Calculated properties

Task: estimate the RPBE result for the silicon adatom on a (011)-oriented, Si-terminated surface of MnP-structure IrSi (bulk-terminated, minimum-surface-energy termination) (remark: the same calculation in r2SCAN missed its lab check on pure metals' adatoms; the perfect crystal would probably distort at 0 K; the crystal distorts easily, so it may depend on the cell; may not be converged with the cell's size).
Answer: activation energy of diffusion, formation plus migration (along [100], stoichiometric crystal at 300 °C) 2.10 eV and activation energy of diffusion, formation plus migration (across [100], stoichiometric crystal at 300 °C) 1.24 eV

Q: What does DFT-r2SCAN give for the Ni vacancy on Si-terminated fluorite NiSi2(111) (bulk-terminated, minimum-surface-energy termination) (remark: this method missed its lab check on pure metals' adatoms; which defect holds an off-stoichiometry is unsure; a lower path may exist; a lower form of the defect may exist; this ideal face wouldn't be stable in equilibrium)?
A: The activation energy of diffusion, formation plus migration (stoichiometric crystal at 300 °C) is 2.54 eV.